First-principles data

r2SCAN predicts that the 119Sn Mössbauer parameters of TiVRuSn [F-43m, no. 216] has an isomeric shift of Sn referred to CaSnO3 or SnO2 of 1.28 mm/s and a ΔEQ(Sn) of 0.00 mm/s. r2SCAN predicts that the 119Sn Mössbauer parameters of Ti2Sn [P6_3/mmc, no. 194] has an isomeric shift of Sn referred to CaSnO3 or SnO2 of 1.60 mm/s, a ΔEQ(Sn) of -0.29 mm/s, a main component Vzz of the EFG tensor at Sn of 3.52 ×10²¹ V/m² and a (Vxx − Vyy)/Vzz at the Sn site of 0.00. r2SCAN gives the 119Sn Mössbauer spectrum of La3Ir2PdSn3 [P-62m] an isomeric shift of Sn referred to CaSnO3 or SnO2 of 1.84 mm/s, a ΔEQ(Sn) of -0.83 mm/s, a main component Vzz of the EFG tensor at Sn of 9.95 ×10²¹ V/m² and a (Vxx − Vyy)/Vzz at the Sn site of 0.08. r2SCAN+rVV10 predicts that the 119Sn Mössbauer spectrum of Ba2SnSbAs [P21/m] has an isomeric shift of Sn referred to CaSnO3 or SnO2 of 2.23 mm/s, a ΔEQ(Sn) of 1.02 mm/s, a main component Vzz of the EFG tensor at Sn of -12.2 ×10²¹ V/m² and a (Vxx − Vyy)/Vzz at the Sn site of 0.14. r2SCAN predicts that the 119Sn Mössbauer parameters of wadeite-type Rb2SnSi3O9 has an isomeric shift of Sn referred to CaSnO3 or SnO2 of -0.26 mm/s, a ΔEQ(Sn) of 0.18 mm/s, a main component Vzz of the EFG tensor at Sn of -2.22 ×10²¹ V/m² and a (Vxx − Vyy)/Vzz at the Sn site of 0.00. r2SCAN gives the 119Sn Mössbauer spectrum of YCuSn [Pnma] an isomeric shift of Sn referred to CaSnO3 or SnO2 of 1.63 mm/s, a ΔEQ(Sn) of -0.50 mm/s, a main component Vzz of the EFG tensor at Sn of 6.00 ×10²¹ V/m² and a (Vxx − Vyy)/Vzz at the Sn site of 0.26. r2SCAN predicts that the 119Sn Mössbauer parameters of ZrSn(BO3)2 [R-3, no. 148] has an isomeric shift of Sn referred to CaSnO3 or SnO2 of 4.56 mm/s, a ΔEQ(Sn) of 0.20 mm/s, a main component Vzz of the EFG tensor at Sn of -2.40 ×10²¹ V/m² and a (Vxx − Vyy)/Vzz at the Sn site of 0.00. r2SCAN+rVV10 gives the 119Sn Mössbauer parameters of InSnSe [P-3m1, no. 164] an isomeric shift of Sn referred to CaSnO3 or SnO2 of 1.88 mm/s, a ΔEQ(Sn) of -0.31 mm/s, a main component Vzz of the EFG tensor at Sn of 3.75 ×10²¹ V/m² and a (Vxx − Vyy)/Vzz at the Sn site of 0.00. r2SCAN gives the 119Sn Mössbauer parameters of SrPd2GaSn [P4/nmm, no. 129] an isomeric shift of Sn referred to CaSnO3 or SnO2 of 1.83 mm/s, a ΔEQ(Sn) of -0.15 mm/s, a main component Vzz of the EFG tensor at Sn of 1.77 ×10²¹ V/m² and a (Vxx − Vyy)/Vzz at the Sn site of 0.00. r2SCAN+rVV10 predicts that the 119Sn Mössbauer parameters of SnGeO3 [P2_1/c, no. 14] has an isomeric shift of Sn referred to CaSnO3 or SnO2 of 3.22 mm/s, a ΔEQ(Sn) of 1.84 mm/s, a main component Vzz of the EFG tensor at Sn of -21.2 ×10²¹ V/m² and a (Vxx − Vyy)/Vzz at the Sn site of 0.52. r2SCAN gives the 119Sn Mössbauer parameters of SrLaSn2 [P4/mmm, no. 123] an isomeric shift of Sn referred to CaSnO3 or SnO2 of 2.20 mm/s, a ΔEQ(Sn) of 1.92 mm/s, a main component Vzz of the EFG tensor at Sn of -23.1 ×10²¹ V/m² and a (Vxx − Vyy)/Vzz at the Sn site of 0.00. r2SCAN+rVV10 predicts that the 119Sn Mössbauer parameters of TlSnVI6 [P312, no. 149] has an isomeric shift of Sn referred to CaSnO3 or SnO2 of 3.23 mm/s, a ΔEQ(Sn) of -0.09 mm/s, a main component Vzz of the EFG tensor at Sn of 1.05 ×10²¹ V/m² and a (Vxx − Vyy)/Vzz at the Sn site of 0.00. r2SCAN+rVV10 predicts that the 119Sn Mössbauer parameters of Tl2Zr2SnSe6 [C2/m, no. 12] has an isomeric shift of Sn referred to CaSnO3 or SnO2 of 3.69 mm/s, a ΔEQ(Sn) of 0.19 mm/s, a main component Vzz of the EFG tensor at Sn of -2.24 ×10²¹ V/m² and a (Vxx − Vyy)/Vzz at the Sn site of 0.06. r2SCAN gives the 119Sn Mössbauer parameters of HfPtSn [F-43m, no. 216] an isomeric shift of Sn referred to CaSnO3 or SnO2 of 1.42 mm/s and a ΔEQ(Sn) of 0.00 mm/s. r2SCAN gives the 119Sn Mössbauer spectrum of Ti2Ni2Sn [P42/mnm] an isomeric shift of Sn referred to CaSnO3 or SnO2 of 1.48 mm/s, a ΔEQ(Sn) of -1.19 mm/s, a main component Vzz of the EFG tensor at Sn of 14.4 ×10²¹ V/m² and a (Vxx − Vyy)/Vzz at the Sn site of 0.00. r2SCAN+rVV10 predicts that the 119Sn Mössbauer parameters of Ca2SnS4 [Cmmm, no. 65] has an isomeric shift of Sn referred to CaSnO3 or SnO2 of 1.08 mm/s, a ΔEQ(Sn) of -0.16 mm/s, a main component Vzz of the EFG tensor at Sn of 1.94 ×10²¹ V/m² and a (Vxx − Vyy)/Vzz at the Sn site of 0.39. r2SCAN+rVV10 predicts that the 119Sn Mössbauer parameters of PtSn2Bi2Se2 [C2/m, no. 12] has an isomeric shift of Sn referred to CaSnO3 or SnO2 of 2.51 mm/s, a ΔEQ(Sn) of 2.03 mm/s, a main component Vzz of the EFG tensor at Sn of -24.0 ×10²¹ V/m² and a (Vxx − Vyy)/Vzz at the Sn site of 0.33. r2SCAN gives the 119Sn Mössbauer parameters of AgCrSnSe4 [Imma, no. 74] an isomeric shift of Sn referred to CaSnO3 or SnO2 of 1.58 mm/s, a ΔEQ(Sn) of 0.25 mm/s, a main component Vzz of the EFG tensor at Sn of -2.97 ×10²¹ V/m² and a (Vxx − Vyy)/Vzz at the Sn site of 0.26. r2SCAN predicts that the 119Sn Mössbauer spectrum of SrInSn [P-6m2] has an isomeric shift of Sn referred to CaSnO3 or SnO2 of 1.90 mm/s, a ΔEQ(Sn) of 1.00 mm/s, a main component Vzz of the EFG tensor at Sn of -12.1 ×10²¹ V/m² and a (Vxx − Vyy)/Vzz at the Sn site of 0.00. r2SCAN predicts that the 119Sn Mössbauer parameters of La2Pd5Sn2 [P4/mmm, no. 123] has an isomeric shift of Sn referred to CaSnO3 or SnO2 of 1.59 mm/s, a ΔEQ(Sn) of -1.05 mm/s, a main component Vzz of the EFG tensor at Sn of 12.7 ×10²¹ V/m² and a (Vxx − Vyy)/Vzz at the Sn site of 0.00. r2SCAN predicts that the 119Sn Mössbauer parameters of BaPt4Sn2 [I4/mcm, no. 140] has an isomeric shift of Sn referred to CaSnO3 or SnO2 of 1.47 mm/s, a ΔEQ(Sn) of -0.88 mm/s, a main component Vzz of the EFG tensor at Sn of 9.44 ×10²¹ V/m² and a (Vxx − Vyy)/Vzz at the Sn site of 0.89. r2SCAN predicts that the 119Sn Mössbauer parameters of Nb6NiSn2 [P-62m, no. 189] has an isomeric shift of Sn referred to CaSnO3 or SnO2 of 1.63 mm/s, a ΔEQ(Sn) of -1.00 mm/s, a main component Vzz of the EFG tensor at Sn of 12.1 ×10²¹ V/m² and a (Vxx − Vyy)/Vzz at the Sn site of 0.00. r2SCAN+rVV10 predicts that the 119Sn Mössbauer parameters of CsGaSnS4 [P2_1/m, no. 11] has an isomeric shift of Sn referred to CaSnO3 or SnO2 of 1.32 mm/s, a ΔEQ(Sn) of 0.77 mm/s, a main component Vzz of the EFG tensor at Sn of -8.96 ×10²¹ V/m² and a (Vxx − Vyy)/Vzz at the Sn site of 0.46. r2SCAN+rVV10 gives the 119Sn Mössbauer parameters of Bi3InSn2Se8 [C2/m, no. 12] an isomeric shift of Sn referred to CaSnO3 or SnO2 of 3.49 mm/s, a ΔEQ(Sn) of 1.16 mm/s, a main component Vzz of the EFG tensor at Sn of -14.0 ×10²¹ V/m² and a (Vxx − Vyy)/Vzz at the Sn site of 0.01.